Computed values

SrMgTe2 [R-3m, rhombohedral]
functional: DFT-PBEsol
static dielectric constant: 15.5

LiTa2NbO8 [C2, monoclinic]
functional: DFT-PBEsol
remark: doubtful: the cell isn't fully relaxed
static dielectric constant: 29.2